Computed values

r2SCAN meta-GGA predicts that Co3Mn3S8 in R-3m has a magnetization M of 0.28 Bohr magnetons per atom.

r2SCAN meta-GGA gives V6RuIr5 in Cmmm an average QTAIM charge of V of 1.19 e, an average QTAIM charge of Ru of -0.78 e and an average QTAIM charge of Ir of -1.27 e.

r2SCAN meta-GGA predicts that Li4Y3InS8 in R-3m has a convex hull distance ΔE_hull of 28 meV per atom, an atomisation energy per atom of 4.64 eV per atom and a volumetric mass density of 3.45 g/cm^3.

r2SCAN + SOC gives AgBePO4 in I-4 a spin-splitting energy ΔE (VB) of 59 meV and a spin splitting ΔCB of 0.00 meV.

r2SCAN meta-GGA predicts that La7RuPt4 in Cm has a volume of 29.1 Å³ per atom.

r2SCAN+rVV10 gives La4AuSe2S in P2/m an average QTAIM charge of La of 1.57 e, an average QTAIM charge of Au of -1.82 e, an average QTAIM charge of Se of -1.47 e and an average QTAIM charge of S of -1.55 e.

r2SCAN shifted to the HSE06 gap gives V2O3(SO4)2 in P2_1/c a direct absorption edge (α = 1 μm⁻¹) of 3.84 eV, a computed blueshift of the absorption onset from the bandgap of 0.03 eV, a direct absorption edge (α = 10 μm⁻¹) of 3.98 eV, a direct contribution to the absorption coefficient at 589 nm of 0.00 per μm and a η_max of an ideal 0.5 μm thick solar cell (direct transitions only) of 0.2 %.

r2SCAN meta-GGA gives Sc2AlCrS6 in R3 a stiffness matrix element C11 of 149 GPa, a stiffness matrix element C12 of 69.6 GPa, a stiffness matrix element C13 of 63.7 GPa, a stiffness matrix element C33 of 138 GPa, a stiffness matrix element C44 of 44.1 GPa and a stiffness matrix element C14 of -2.9 GPa.